Simulation summary

We ran PBEsol on Pd13Ni3Te2 in C2/m, no. 12 (remark: the magnetic order is undecided) and found that its max. atomic moment is 0.83 μ_B, its volume magnetization μ_0M is 0.00 T, its magnitude of the spin polarization at the Fermi level is 0.00 % and its FM stabilisation energy against the most favourable competing order is -1 meV per magnetic atom.
When NiFe3Y6 in Cm, no. 8 is calculated with r2SCAN, the heat of formation is 0.01 eV atom⁻¹.
We ran r2SCAN on the (111) surface of BiYO4 in P2/c, no. 13 and found that its γ_surf is 1.01 J/m².
When BaKSb in F-43m, no. 216 is calculated with r2SCAN, the magnetization M is 0.00 μ_B/atom.
When NiCoSi in Pnma, no. 62 is calculated with r2SCAN, the incompressibility is 210 GPa.
In experiments on BeF2 (cristobalite), the cohesive energy is 4.94 eV per atom. We ran diffusion Monte Carlo on cohesion (with LDA's fixed nodes) on BeF2 in I-42d, no. 122 and found that its DMC cohesive energy is 5.27 eV atom⁻¹.
When B3NO6 in P1 is calculated with r2SCAN, the shear modulus of elasticity is 10 GPa and the E-modulus is 24 GPa.
When SnZrMgO4 in Pnma, no. 62 is calculated with r²SCAN+rVV10, the theoretical energy band gap is 2.45 eV.
When V6Sr5O18 in Pc, no. 7 is calculated with r2SCAN, the magnetization M is 0.00 μ_B/atom.
We ran r2SCAN on Au4SrS3 in P-1, no. 2 and found that its atomic volume is 24.0 Å³ per atom.
We ran r²SCAN+rVV10 on WMo2O7 in P21 and found that its atomic volume is 11.4 Å³ per atom.
We ran r2SCAN on Mg2BaP2 in P-3m1, no. 164 and found that its heat of formation is -1.13 eV atom⁻¹.
When Cu3YAs2 in Pmmn, no. 59 (no spin) is calculated with r2SCAN, the density is 7.32 g/cm^3, the E_coh per atom is 4.15 eV atom⁻¹ and the DOS at the Fermi level is 0.235 per eV per atom.
We ran r2SCAN on GaCaSb2 in Cm, no. 8 and found that its atomic volume is 29.6 Å³ per atom.
When CoS in P63mc, no. 186 is calculated with r2SCAN, the shear modulus of elasticity is 33 GPa and the E-modulus is 86 GPa.
When AlCaSbO4 in Pnma, no. 62 is calculated with r2SCAN, the magnetization M is 0.00 μ_B/atom.